Calculated properties

the fourth intermediate in the aqueous cleavage of the Si-N bond of Si(NH2)2F-NHSiH3 (a cluster model of silicon nitride) by HF2⁻ (4 further explicit waters, etchant at 1 mol/L, associative path; at this point: adduct) was studied in ωB97M-V/SMD//B3LYP-D4, where its Wiberg bond index of the Si–N bond to the leaving group equals 0.43, its partial charge on the central Si from IAO population analysis equals 1.88 e and its IAO charge q(N) of the leaving atom equals -0.95 e.

the third transition state in the aqueous cleavage of the Si-N bond of SiH3-NHSiH3 (a cluster model of hydrogen-rich nitride or polysilazane) by water (3 further explicit waters, in pure water, associative path; at this point: Si-N breaks and Si-O breaks) was studied in ωB97M-V/SMD//B3LYP-D4 (remark: a structure keeps a stray imaginary mode), where its Wiberg bond index of the Si–N bond to the leaving group equals 0.53, its partial charge on the central Si from IAO population analysis equals 1.00 e and its IAO charge q(N) of the leaving atom equals -0.94 e.

Within ωB97M-V/SMD//B3LYP-D4, TS3 (Si–N bond cleavage by H3PO4, Si nitride model cluster Si(NH2)3-NHSi(OH)3, aqueous phase) (3 further explicit waters, etchant at 1 mol/L, associative path; at this point: H transfer) is found to have a Wiberg bond index of the Si–N bond to the leaving group of 0.44, a partial charge on the central Si from IAO population analysis of 1.75 e and an IAO charge q(N) of the leaving atom of -0.96 e.

the intermediate in the aqueous cleavage of the Si-N bond of Si(OH)3-N(SiH3)2 (a cluster model of silicon nitride) by HF with HCl (3 further explicit waters, etchant at 1 mol/L, its parts already together, associative path; at this point: adduct) was studied in ωB97M-V/SMD//B3LYP-D4, where its Wiberg bond index of the Si–N bond to the leaving group equals 0.38, its partial charge on the central Si from IAO population analysis equals 1.90 e, its IAO charge q(N) of the leaving atom equals -1.11 e and its bond order (Wiberg) of the new Si–F linkage equals 0.53.

Within ωB97M-V/SMD//B3LYP-D4, the second intermediate in the aqueous cleavage of the Si-N bond of Si(NH2)2-NH in the ring Si(NH2)2NH(SiH2NH) (a cluster model of silicon nitride) by F⁻ (3 further explicit waters, etchant at 1 mol/L, associative path; at this point: adduct) is found to have a Wiberg bond index of the Si–N bond to the leaving group of 0.32, a partial charge on the central Si from IAO population analysis of 1.78 e, an IAO charge q(N) of the leaving atom of -1.00 e and a bond order (Wiberg) of the new Si–F linkage of 0.51.

Within ωB97M-V/SMD//B3LYP-D4, the first transition state in the aqueous cleavage of the Si-N bond of Si(NH2)2F-N(SiH3)2 (a cluster model of silicon nitride) by water (3 further explicit waters, in pure water, associative path; at this point: Si-O forms) is found to have a Wiberg bond index of the Si–N bond to the leaving group of 0.73, a partial charge on the central Si from IAO population analysis of 1.82 e, an IAO charge q(N) of the leaving atom of -1.34 e and a Wiberg index for the partially formed Si-O bond of 0.15.

the second intermediate in the aqueous cleavage of the Si-N bond of Si(NHSiH3)2F-NHSiH3 (a cluster model of silicon nitride) by HF with HCl (3 further explicit waters, etchant at 1 mol/L, its parts already together, associative path; at this point: adduct) was studied in ωB97M-V/SMD//B3LYP-D4, where its Wiberg bond index of the Si–N bond to the leaving group equals 0.56, its partial charge on the central Si from IAO population analysis equals 1.86 e and its IAO charge q(N) of the leaving atom equals -0.95 e.

Within ωB97M-V/SMD//B3LYP-D4, the second transition state in the aqueous cleavage of the Si-N bond of Si(OH)2-NH in the ring Si(OH)2NH(SiH2NH)3 (a cluster model of silicon nitride) by F⁻ (3 further explicit waters, etchant at 1 mol/L, associative path; at this point: H transfer) is found to have a Wiberg bond index of the Si–N bond to the leaving group of 0.77, a partial charge on the central Si from IAO population analysis of 1.83 e and an IAO charge q(N) of the leaving atom of -1.19 e.

Within ωB97M-V/SMD//B3LYP-D4, the third intermediate in the aqueous cleavage of the Si-N bond of SiF3-N(SiH3)2 (a cluster model of silicon nitride) by water (helped by ethylenediamine) (3 further explicit waters, etchant at 1 mol/L, associative path; at this point: adduct) is found to have a Wiberg bond index of the Si–N bond to the leaving group of 0.55, a partial charge on the central Si from IAO population analysis of 1.88 e and an IAO charge q(N) of the leaving atom of -1.33 e.

the third intermediate in the aqueous cleavage of the Si-N bond of Si(NHSiH3)2F-NHSiH3 (a cluster model of silicon nitride) by H3PO4 (3 further explicit waters, etchant at 1 mol/L, associative path; at this point: adduct) was studied in ωB97M-V/SMD//B3LYP-D4, where its Wiberg bond index of the Si–N bond to the leaving group equals 0.50, its partial charge on the central Si from IAO population analysis equals 1.79 e, its IAO charge q(N) of the leaving atom equals -0.94 e and its bond order (Wiberg) of the new Si–O linkage equals 0.47.

the fourth intermediate in the aqueous cleavage of the Si-N bond of Si(NH2)2F-NHSiH3 (a cluster model of silicon nitride) by H3PO4 (1 further explicit water, etchant at 1 mol/L, associative path; at this point: adduct) was studied in ωB97M-V/SMD//B3LYP-D4, where its Wiberg bond index of the Si–N bond to the leaving group equals 0.62, its partial charge on the central Si from IAO population analysis equals 1.79 e and its IAO charge q(N) of the leaving atom equals -1.14 e.

Within ωB97M-V/SMD//B3LYP-D4, the first TS of Si-N cleavage (SiCN cluster model Si(NH2)3-N(CH3)SiH3, etching species F⁻, aqueous) (3 further explicit waters, etchant at 1 mol/L, associative path; at this point: Si-F forms) is found to have a Wiberg bond index of the Si–N bond to the leaving group of 0.67, a partial charge on the central Si from IAO population analysis of 1.72 e, an IAO charge q(N) of the leaving atom of -1.02 e and a Wiberg index for the partially formed Si-F bond of 0.18.

Within ωB97M-V/SMD//B3LYP-D4, the second intermediate in the aqueous cleavage of the Si-N bond of Si(NH2)3-NHSiH3 (a cluster model of silicon nitride) by OH⁻ (3 further explicit waters, etchant at 1 mol/L, associative path; at this point: adduct) is found to have a Wiberg bond index of the Si–N bond to the leaving group of 0.33, a partial charge on the central Si from IAO population analysis of 1.72 e, an IAO charge q(N) of the leaving atom of -0.97 e and a bond order (Wiberg) of the new Si–O linkage of 0.60.

Within ωB97M-V/SMD//B3LYP-D4, aqueous Si(NHSiH3)F2-NHSiH3 (before any attack on the bond shown by the dash) is found to have a Wiberg bond index of the Si–N bond to the leaving group of 0.83, a partial charge on the central Si from IAO population analysis of 1.96 e, an IAO charge q(N) of the leaving atom of -1.21 e, an ε_HOMO of -10.273 eV and an E(LUMO) (may correspond to a diffuse state) of 0.793 eV.

the second intermediate in the aqueous cleavage of the Si-N bond of SiF-NH at a corner of the cage Si4(NH)6, whose other corners bear H (a cluster model of silicon nitride) by F⁻ (3 further explicit waters, etchant at 1 mol/L, associative path; at this point: adduct) was studied in ωB97M-V/SMD//B3LYP-D4, where its Wiberg bond index of the Si–N bond to the leaving group equals 0.41, its partial charge on the central Si from IAO population analysis equals 1.85 e and its IAO charge q(N) of the leaving atom equals -0.98 e.

Within ωB97M-V/SMD//B3LYP-D4, the fourth transition state in the aqueous cleavage of the Si-N bond of Si(NHSiH3)(NH2)2-NHSiH3 (a cluster model of silicon nitride) by HF with H3O⁺ (3 further explicit waters, etchant at 1 mol/L, its parts already together, associative path; at this point: 2 H transfers) is found to have a Wiberg bond index of the Si–N bond to the leaving group of 0.60, a partial charge on the central Si from IAO population analysis of 1.74 e and an IAO charge q(N) of the leaving atom of -1.12 e.

Within ωB97M-V/SMD//B3LYP-D4, the fourth intermediate in the aqueous cleavage of the Si-N bond of Si(NH2)2(OH)-NHSiH3 (a cluster model of silicon nitride) by water (helped by H3PO4) (3 further explicit waters, etchant at 1 mol/L, associative path; at this point: adduct) is found to have a Wiberg bond index of the Si–N bond to the leaving group of 0.59, a partial charge on the central Si from IAO population analysis of 1.74 e and an IAO charge q(N) of the leaving atom of -1.12 e.

the sixth intermediate in the aqueous cleavage of the Si-N bond of Si(NH2)3-NHSi(CH3)3 (a cluster model of SiCN) by water (helped by H3PO4) (3 further explicit waters, etchant at 1 mol/L, associative path; at this point: adduct) was studied in ωB97M-V/SMD//B3LYP-D4, where its Wiberg bond index of the Si–N bond to the leaving group equals 0.50, its partial charge on the central Si from IAO population analysis equals 1.73 e and its IAO charge q(N) of the leaving atom equals -0.93 e.

the TS1 structure for attack of H3PO4 on Si(NH2)3-NHSi(CH3)3 (a molecular model of SiCN) leading to Si–N cleavage in water (3 further explicit waters, etchant at 1 mol/L, associative path; at this point: Si-O forms) was studied in ωB97M-V/SMD//B3LYP-D4, where its Wiberg bond index of the Si–N bond to the leaving group equals 0.77, its partial charge on the central Si from IAO population analysis equals 1.72 e, its IAO charge q(N) of the leaving atom equals -1.15 e and its Wiberg index for the partially formed Si-O bond equals 0.18.

the second transition state in the aqueous cleavage of the Si-N bond of Si(OH)F2-NHSiH3 (a cluster model of silicon nitride) by HF with H3O⁺ (3 further explicit waters, etchant at 1 mol/L, its parts already together, associative path; at this point: 2 H transfers) was studied in ωB97M-V/SMD//B3LYP-D4, where its Wiberg bond index of the Si–N bond to the leaving group equals 0.64, its partial charge on the central Si from IAO population analysis equals 2.01 e and its IAO charge q(N) of the leaving atom equals -1.09 e.

the second transition state in the aqueous cleavage of the Si-N bond of Si(NH2)2(OH)-NHSiH3 (a cluster model of silicon nitride) by NH2O⁻ (3 further explicit waters, etchant at 1 mol/L, associative path; at this point: H transfer) was studied in ωB97M-V/SMD//B3LYP-D4, where its Wiberg bond index of the Si–N bond to the leaving group equals 0.46, its partial charge on the central Si from IAO population analysis equals 1.73 e and its IAO charge q(N) of the leaving atom equals -1.03 e.

the first transition state in the aqueous cleavage of the Si-N bond of Si(NH2)2-NH in the ring Si(NH2)2NH(SiH2NH)2 (a cluster model of silicon nitride) by HF (3 further explicit waters, etchant at 1 mol/L, associative path; at this point: Si-F forms) was studied in ωB97M-V/SMD//B3LYP-D4, where its Wiberg bond index of the Si–N bond to the leaving group equals 0.80, its partial charge on the central Si from IAO population analysis equals 1.75 e, its IAO charge q(N) of the leaving atom equals -1.19 e and its Wiberg index for the partially formed Si-F bond equals 0.15.

the second intermediate in the aqueous cleavage of the Si-N bond of Si(NHSiH3)F2-NHSiH3 (a cluster model of silicon nitride) by F⁻ (3 further explicit waters, etchant at 1 mol/L, associative path; at this point: adduct) was studied in ωB97M-V/SMD//B3LYP-D4, where its Wiberg bond index of the Si–N bond to the leaving group equals 0.44, its partial charge on the central Si from IAO population analysis equals 1.89 e, its IAO charge q(N) of the leaving atom equals -0.96 e and its bond order (Wiberg) of the new Si–O linkage equals 0.68.

the second transition state in the aqueous cleavage of the Si-N bond of Si(NHSiH3)2(OH)-NHSiH3 (a cluster model of silicon nitride) by HF2⁻ (3 further explicit waters, etchant at 1 mol/L, associative path; at this point: 2 H transfers) was studied in ωB97M-V/SMD//B3LYP-D4, where its Wiberg bond index of the Si–N bond to the leaving group equals 0.59, its partial charge on the central Si from IAO population analysis equals 1.77 e and its IAO charge q(N) of the leaving atom equals -1.07 e.

the first transition state in the aqueous cleavage of the Si-N bond of SiF2-NH in the ring SiF2NH(SiH2NH)2 (a cluster model of silicon nitride) by HF2⁻ (3 further explicit waters, etchant at 1 mol/L, associative path; at this point: Si-F forms and H transfer) was studied in ωB97M-V/SMD//B3LYP-D4, where its Wiberg bond index of the Si–N bond to the leaving group equals 0.77, its partial charge on the central Si from IAO population analysis equals 1.93 e, its IAO charge q(N) of the leaving atom equals -1.19 e and its Wiberg index for the partially formed Si-F bond equals 0.11.

the fourth transition state in the aqueous cleavage of the Si-N bond of Si(NH2)3-NHSi(CH3)3 (a cluster model of SiCN) by HF (3 further explicit waters, etchant at 1 mol/L, associative path; at this point: Si-N breaks) was studied in ωB97M-V/SMD//B3LYP-D4, where its Wiberg bond index of the Si–N bond to the leaving group equals 0.11, its partial charge on the central Si from IAO population analysis equals 1.84 e and its IAO charge q(N) of the leaving atom equals -1.00 e.

the second transition state in the aqueous cleavage of the Si-N bond of Si(NH2)2-NH in the ring Si(NH2)2NH(SiH2NH)2 (a cluster model of silicon nitride) by acid hydrolysis with H3O⁺ (3 further explicit waters, etchant at 1 mol/L, associative path; at this point: 2 H transfers) was studied in ωB97M-V/SMD//B3LYP-D4, where its Wiberg bond index of the Si–N bond to the leaving group equals 0.69, its partial charge on the central Si from IAO population analysis equals 1.71 e and its IAO charge q(N) of the leaving atom equals -1.15 e.

Within ωB97M-V/SMD//B3LYP-D4, the third transition state in the aqueous cleavage of the Si-N bond of SiF3-NHSiH3 (a cluster model of silicon nitride) by water (3 further explicit waters, in pure water, associative path; at this point: H transfer) is found to have a Wiberg bond index of the Si–N bond to the leaving group of 0.62, a partial charge on the central Si from IAO population analysis of 1.98 e and an IAO charge q(N) of the leaving atom of -1.09 e.

the first transition state for hydrolysis of the Si-N bond of the SiCN cluster model Si(NH2)3-NHCH3 in aqueous solution (3 further explicit waters, in pure water, associative path; at this point: Si-O forms) was studied in ωB97M-V/SMD//B3LYP-D4, where its Wiberg bond index of the Si–N bond to the leaving group equals 0.50, its partial charge on the central Si from IAO population analysis equals 1.73 e, its IAO charge q(N) of the leaving atom equals -0.62 e and its Wiberg index for the partially formed Si-O bond equals 0.15.

the third transition state in the aqueous cleavage of the Si-N bond of Si(OH)3-NH2 (a cluster model of silicon nitride) by water (6 further explicit waters, in pure water, associative path; at this point: 2 H transfers) was studied in ωB97M-V/SMD//B3LYP-D4, where its Wiberg bond index of the Si–N bond to the leaving group equals 0.44, its partial charge on the central Si from IAO population analysis equals 1.86 e and its IAO charge q(N) of the leaving atom equals -0.76 e.

the sixth intermediate in the aqueous cleavage of the Si-N bond of Si(NH2)2F-NHSiH3 (a cluster model of silicon nitride) by H2SO4 (3 further explicit waters, etchant at 1 mol/L, its parts already together, associative path; at this point: adduct) was studied in ωB97M-V/SMD//B3LYP-D4, where its Wiberg bond index of the Si–N bond to the leaving group equals 0.47, its partial charge on the central Si from IAO population analysis equals 1.81 e and its IAO charge q(N) of the leaving atom equals -0.93 e.

Within ωB97M-V/SMD//B3LYP-D4, the third intermediate in the aqueous cleavage of the Si-N bond of SiF3-NHSiH3 (a cluster model of silicon nitride) by water (helped by H2PO4⁻) (3 further explicit waters, etchant at 1 mol/L, associative path; at this point: adduct) is found to have a Wiberg bond index of the Si–N bond to the leaving group of 0.44, a partial charge on the central Si from IAO population analysis of 1.93 e and an IAO charge q(N) of the leaving atom of -0.94 e.